[ωB97M-V//ωB97X-D3(BJ)] gas-phase dissociative ionization e⁻ + Mo(acac)2 → Mo(acac) + acac⁺ (rearranged) + 2 e⁻, acac: acetylacetonato (remark: not checked against measurements; a ground state's spin is unsure): thermochemical threshold E_th(0 K) = 13.77 eV
[HSE06 (partly with r²SCAN force constants) + T-matrix and Boltzmann transport] 4H-SiC (P63mc, hexagonal), Ni-on-C substitution, 4H polytype, Ni displaced from the quasi-cubic C site into a vacancy-interstitial-like configuration, q = +2, defect density 1e20 cm^-3, without phonon-carrier scattering (remark: the same calculation in r2SCAN missed its lab check on dopants that give free carriers; the defect's scattering is probably a little low; from a small supercell, whose images affect the defect strongly): κ_L (⊥ c, 300 K) = 145 W/m·K, lattice contribution to the thermal conductivity in the c direction at 300 K = 136 W/m·K
[harmonic transition-state theory on RPBE//rev-vdW-DF2] IrH_ad → Ir_ad + H_ad on IrAl (110) (Al/Ir termination): log10(k_f/s⁻¹) at 200 °C = 12.9, log10(k_f/s⁻¹) at 300 °C = 12.9, log10(k_f/s⁻¹) at 400 °C = 13.0, log10 of the reverse rate constant in s⁻¹ at 300 °C, per site at unit coverages = 11.5
[scalar-relativistic ωB97M-V] an isolated pair of neutral Cl and Tl atoms, lowest electronic state found, head-on collision, by centre-of-mass energy (remark: not checked against measurements): r_min(E = 300 eV) = 0.858 angstrom, r_min(E = 1000 eV) = 0.620 angstrom, r_min(E = 3000 eV) = 0.4332 angstrom
[PBEsol ΔSCF on r²SCAN+rVV10 geometries] bare W(110) surface, C atom (bonded to 3 H and C) of intact adsorbed EtCOOH, surface concentration Γ = 0.88 nm⁻² (remark: its lab check passed, but had no case like this): C 1s binding energy (referenced to the Fermi level, calibrated to one measured line) = 284.55 eV
[RPBE] W at the (11-24)[1-100] symmetric tilt grain boundary in hcp Ru, one solute atom per 0.65 nm² (remark: the same calculation in r2SCAN missed its lab check): ΔE_seg for the most stable segregation site, bulk Ru substitutional reference (negative = attractive) = -0.08 eV
[optB88-vdW//rev-vdW-DF2] surface reaction CH2* + O* ⟶ CH* + OH* on the Mo(321) slab (remark: not checked against measurements): reaction energy at infinite separation of the adsorbed species = 0.11 eV
[r2SCAN meta-GGA] Si dangling bond (backed by two Si and one O) with added H near the interface of HfO2/nitrided SiO2 on Si(001), distance from interface 4 0.4 Å, within Si, underside (001) face adjoining SiO2 (remark: one site in one model; this method missed its lab check): relaxed Si-H bond length, charge 0 = 1.486 angstrom, harmonic-approximation Si-H stretch wavenumber ν̃ at q = 0 = 2189 cm^-1, anharmonically corrected Si-H stretching frequency, q = 0 = 2120 cm^-1, Si-D stretch frequency in the harmonic approximation, charge state 0 = 1575 cm^-1, anharmonic Si-deuterium stretching vibrational frequency in the 0 charge state = 1539 cm^-1
[r²SCAN ΔSCF on r²SCAN+rVV10 geometries] bare, unpassivated (110) RuAl, C atom (in CH3; bonded to 3 H, and to 2 Ru of the surface) of reacted SiMe3Cl (split into C2H6Si (on Ru), CH3 (on Ru) and Cl (on Al and Ru)), surface concentration Γ = 1.00 nm⁻² (remark: not checked against measurements; other products may be lower): BE(C 1s) + Φ(adsorbate-free surface) − BE(C 1s, C bonded to 3 H and Si in SiMe3Cl gas) = -1.58 eV, initial-state part of the C 1s shift (relative to C bonded to 3 H and Si in gaseous SiMe3Cl, after adding the adsorbate-free surface's work function) = 1.67 eV, final-state (screening) part of the C 1s shift (relative to C bonded to 3 H and Si in gaseous SiMe3Cl, after adding the adsorbate-free surface's work function) = -3.25 eV
[HSE06 hybrid DFT] HfSiO4 (I41/amd), vacancy of Si, net spin 1 μB at charge -1 and 2 μB at charge -2, in a metastable form at charge -1 (remark: may be a broken-symmetry spin state; one charge is never the lowest (negative U); the spin is unsure; such barriers missed their lab check, and real ones can be far lower): classical activation energy for hole capture at charge -2, from the CC diagram = 0.50 eV, Marcus hole-capture barrier, q = -2 = 0.18 eV
[r²SCAN-D4//ωB97X-D3(BJ)] the gas-phase dissociative ionization e⁻ + FeF3 → FeF2 + F⁺ + 2 e⁻ (remark: not checked against measurements): thermochemical threshold E_th(0 K) = 21.46 eV
[r2SCAN meta-GGA] MoSi2 (I4/mmm, tetragonal), W at an interstitial site (remark: not checked against measurements; may not be converged with the cell's size; it pushes an atom of Mo off its site): dissolution energy of W, referenced to bulk W = 7.97 eV
[r²SCAN+rVV10] porous organosilicate glass (SiCOH) with a CH3:Si ratio of 2:3 (Si27C18O45H54 model), one NH3 molecule, transition-state structure in one cell's limiting constriction, whose centre lies 2.65 Å from the nearest atom of the undistorted network, shortest contact 2.60 Å from guest N to host H (remark: the glass is a bond-switching model): harmonic wavenumber ν̃ of the 7th highest guest mode in a rigid glass matrix = 200 cm^-1, harmonic wavenumber ν̃ of the 8th highest guest mode in a rigid glass matrix = 120 cm^-1, harmonic wavenumber ν̃ of the 9th highest guest mode in a rigid glass matrix = 100 cm^-1, harmonic wavenumber ν̃ of the 10th highest guest mode in a rigid glass matrix = 80 cm^-1
[HSE06-D3(BJ)//r²SCAN+rVV10] methylated a-SiO2 representing SiOCH, with surface densities of 2.8 nm⁻² for Si-CH3 and 1.4 nm⁻² for OH, reaction WF6 → WF5* + F* (opening one of the surface's Si-O bonds), slab cell with a surface area of 1.45 nm² (remark: r2SCAN+rVV10 missed its lab check on barriers; one patch of a glass that a learned potential made; the slab may have a lower form): E_TS − E_IS, with the adsorbed state as initial state (IS) = 1.12 eV, energy of the transition state with respect to the separated reactants = 0.55 eV
[HISS] oxygen vacancy with added hydrogen near the interface between Si4O5N2 and (001) silicon, 0.3 Å into the a-Si4O5N2 from interface 1 (remark: one site in one model; not checked against measurements): E(products) − E(reactants) for passivation by atom exchange with molecular H2, with ε_F at silicon midgap = 0.15 eV
[r²SCAN+rVV10] Ir(111), with a quarter layer of O in fcc hollows (2×2), after adsorbing 11.8 Cl per nm², 1.02 nm² cell (remark: a rebuilt layer, which a real surface needn't reach; r2SCAN+rVV10's magnetism here may be an artefact): mean QTAIM (Bader) atomic charge of added Cl bonded to 1 Ir = -0.34 e, average Cl–Ir bond length of added Cl bonded to 1 Ir = 2.281 angstrom